double perovskite TiMnLa2O6 by r²SCAN+U => theoretical band gap 2.22 eV